DFT results

| Crystal | Symmetry | System | Method | Remark | Surface formation energy [J/m²] |
|---|---|---|---|---|---|
| Mn<sub>3</sub>Co<sub>2</sub>Si(111) | Fd-3m | - | DFT-r2SCAN | - | 2.06 |
| BaClF<sub>5</sub>(110) | P2<sub>1</sub>/m | - | DFT-r2SCAN | - | 0.25 |
| NaInSnO4 | P21/c | (001) surface, another cut | DFT-r2SCAN | - | 1.02 |
| ordered Rb<sub>0.5</sub>Li<sub>0.5</sub>NO<sub>3</sub>(112) | P-4m2 | - | DFT-r2SCAN | perhaps lowered by a distortion | 0.07 |